| Crystal | Symmetry | Functional | Result |
|---|---|---|---|
| Cu₃AuS₂ | P1 | r2SCAN | gold electric field gradient (V_zz) -34.7 ×10²¹ V/m²; EFG asymmetry parameter η at the Au site 0.32; magnitude of the Au quadrupole coupling constant 459 MHz; highest-frequency Au NQR line 234 MHz |
| PdPtCuIn | Pmmm | r2SCAN | platinum electric field gradient (V_zz) -15.2 ×10²¹ V/m²; EFG asymmetry parameter η at the Pt site 0.94 |
| K₂AuBi | Cmcm | r²SCAN+rVV10 | gold electric field gradient (V_zz) -42.5 ×10²¹ V/m²; EFG asymmetry parameter η at the Au site 0.04 |
| RaMnOsO6 | C2 | r²SCAN+U | osmium electric field gradient (V_zz) -19.3 ×10²¹ V/m²; EFG asymmetry parameter η at the Os site 0.19; magnitude of the Os quadrupole coupling constant 400 MHz; highest-frequency Os NQR line 201 MHz |
| Ag2AuZn6 | C2/c | r2SCAN | gold electric field gradient (V_zz) -10.7 ×10²¹ V/m²; EFG asymmetry parameter η at the Au site 0.46; magnitude of the Au quadrupole coupling constant 142 MHz; highest-frequency Au NQR line 73.2 MHz |
| Y₆Au₂S | P2₁/c | r2SCAN | gold electric field gradient (V_zz) 24.3 ×10²¹ V/m²; EFG asymmetry parameter η at the Au site 0.73; magnitude of the Au quadrupole coupling constant 322 MHz; highest-frequency Au NQR line 174 MHz |
| Zr7Pt3 | P63mc | r2SCAN | platinum electric field gradient (V_zz) 40.4 ×10²¹ V/m²; EFG asymmetry parameter η at the Pt site 0.10 |
| Y₃Au₂Cd₃ | P-62m | r2SCAN | gold electric field gradient (V_zz) 16.0 ×10²¹ V/m²; EFG asymmetry parameter η at the Au site 0.00; magnitude of the Au quadrupole coupling constant 212 MHz; highest-frequency Au NQR line 106 MHz |
| C12H10Br2HgN2 | P-1 | r²SCAN+rVV10 | mercury electric field gradient (V_zz) -17.9 ×10²¹ V/m²; EFG asymmetry parameter η at the Hg site 0.37; magnitude of the Hg quadrupole coupling constant 168 MHz; highest-frequency Hg NQR line 85.7 MHz |
| BaHgGa₂Br₈ | R-3 | r²SCAN+rVV10 | mercury electric field gradient (V_zz) -0.25 ×10²¹ V/m²; EFG asymmetry parameter η at the Hg site 0.00 |
| Ca₂PtGe₂ | C2/m | r2SCAN | platinum electric field gradient (V_zz) 20.8 ×10²¹ V/m²; EFG asymmetry parameter η at the Pt site 0.27 |
| Ba₂Pd₄AuGa₃ | P-4m2 | r2SCAN | gold electric field gradient (V_zz) 7.95 ×10²¹ V/m²; EFG asymmetry parameter η at the Au site 0.00 |
| CH₂HgN₅ | P2₁/c | r²SCAN+rVV10 | mercury electric field gradient (V_zz) -53.9 ×10²¹ V/m²; EFG asymmetry parameter η at the Hg site 0.65; magnitude of the Hg quadrupole coupling constant 504 MHz; highest-frequency Hg NQR line 269 MHz; carbon electric field gradient (V_zz) 1.72 ×10²¹ V/m² |
| YSc₂AuO | P4/mmm | r2SCAN | yttrium electric field gradient (V_zz) 0.57 ×10²¹ V/m² |
| Fr₄HgSb₂ | R-3m | r²SCAN+rVV10 | mercury electric field gradient (V_zz) -66.0 ×10²¹ V/m²; EFG asymmetry parameter η at the Hg site 0.00; magnitude of the Hg quadrupole coupling constant 618 MHz; highest-frequency Hg NQR line 309 MHz |
| Co₂Ir | P6/mmm | r2SCAN | iridium electric field gradient (V_zz) -7.31 ×10²¹ V/m²; EFG asymmetry parameter η at the Ir site 0.00 |
| PtAgZn₄ | C2/m | r2SCAN | platinum electric field gradient (V_zz) 8.54 ×10²¹ V/m²; EFG asymmetry parameter η at the Pt site 0.53 |
| Nb₂AuZn | P2₁/m | r2SCAN | gold electric field gradient (V_zz) -16.2 ×10²¹ V/m²; EFG asymmetry parameter η at the Au site 0.26; magnitude of the Au quadrupole coupling constant 214 MHz; highest-frequency Au NQR line 108 MHz |
| Li2CeBiSe4 | P2/m | r2SCAN | bismuth electric field gradient (V_zz) 2.21 ×10²¹ V/m²; EFG asymmetry parameter η at the Bi site 0.03; magnitude of the Bi quadrupole coupling constant 22.6 MHz; highest-frequency Bi NQR line 3.76 MHz |
| Ba2Pd2Au | Immm | r2SCAN | gold electric field gradient (V_zz) -35.6 ×10²¹ V/m²; EFG asymmetry parameter η at the Au site 0.57; magnitude of the Au quadrupole coupling constant 470 MHz; highest-frequency Au NQR line 248 MHz |
| Mn₄Pd₃Au₈ | P4/mmm | r2SCAN | gold electric field gradient (V_zz) 11.9 ×10²¹ V/m²; EFG asymmetry parameter η at the Au site 0.11; magnitude of the Au quadrupole coupling constant 157 MHz; highest-frequency Au NQR line 78.6 MHz |
| K6HgF8 | R-3 | r2SCAN | mercury electric field gradient (V_zz) -1.17 ×10²¹ V/m²; EFG asymmetry parameter η at the Hg site 0.00 |
| Sr2IrAl | R3m | r²SCAN+rVV10 | iridium electric field gradient (V_zz) 8.83 ×10²¹ V/m²; EFG asymmetry parameter η at the Ir site 0.00; magnitude of the Ir quadrupole coupling constant 174 MHz; highest-frequency Ir NQR line 87.1 MHz |
| Pd2Ag6Au3 | P-1 | r2SCAN | palladium electric field gradient (V_zz) 1.31 ×10²¹ V/m²; EFG asymmetry parameter η at the Pd site 0.52; magnitude of the Pd quadrupole coupling constant 20.9 MHz; highest-frequency Pd NQR line 5.98 MHz |
| Rb3AuBi2 | C2/c | r²SCAN+rVV10 | gold electric field gradient (V_zz) -49.1 ×10²¹ V/m²; EFG asymmetry parameter η at the Au site 0.24; magnitude of the Au quadrupole coupling constant 650 MHz; highest-frequency Au NQR line 328 MHz |
| NiPt₄Cu₄ | I4/mmm | r2SCAN | platinum electric field gradient (V_zz) 5.99 ×10²¹ V/m²; EFG asymmetry parameter η at the Pt site 0.08 |
| Mg₂IrP | Amm2 | r2SCAN | iridium electric field gradient (V_zz) -16.9 ×10²¹ V/m²; EFG asymmetry parameter η at the Ir site 0.59; magnitude of the Ir quadrupole coupling constant 333 MHz; highest-frequency Ir NQR line 176 MHz |
| HfZrAuN | Cmcm | r2SCAN | hafnium electric field gradient (V_zz) -13.4 ×10²¹ V/m²; EFG asymmetry parameter η at the Hf site 0.97; magnitude of the Hf quadrupole coupling constant 1088 MHz; highest-frequency Hf NQR line 209 MHz |
| CaAu4Al3 | P4/mmm | r2SCAN | gold electric field gradient (V_zz) -6.68 ×10²¹ V/m²; EFG asymmetry parameter η at the Au site 0.14 |
| ZrAuAl | P-6m2 | r2SCAN | gold electric field gradient (V_zz) 32.2 ×10²¹ V/m²; EFG asymmetry parameter η at the Au site 0.00 |
| Pu₂TcPt₃Si₄ | P-4m2 | r2SCAN | technetium electric field gradient (V_zz) 2.52 ×10²¹ V/m²; magnitude of the Tc quadrupole coupling constant 7.85 MHz; highest-frequency Tc NQR line 1.31 MHz |
| BaMg₂AuGe | I4mm | r2SCAN | gold electric field gradient (V_zz) -18.9 ×10²¹ V/m²; EFG asymmetry parameter η at the Au site 0.00; magnitude of the Au quadrupole coupling constant 250 MHz; highest-frequency Au NQR line 125 MHz |